DFT results

Task: estimate the DFT-PBEsol result for hexagonal Ga2AsTe (space group #194).
Answer: minimum optical phonon frequency ω_min at the Γ point (imaginary modes negative) 44.49 1/cm

Q: What does r2SCAN+rVV10 give for rhombohedral Mn2Cl2BrI (space group #160) (uniaxial strain ε = +1% along [0001])?
A: The average lateral strain is -0.113 %.

Task: estimate the PET-OMat-S (machine-learned potential) result for Ta4VMn5 (space group P4/mmm) (+2% biaxial strain in the (001) plane).
Answer: cell volume per atom 14 Å³ per atom

Q: What does PET-OMAD-S (machine-learned potential) give for tetragonal barium manganese nickel phosphide (BaMnNiP2) (space group #119) (sheared by +3% between the [001] and [100] axes)?
A: The strain-induced change in total energy is 2.069 meV atom⁻¹ and the shear stress σs is 1.222 GPa.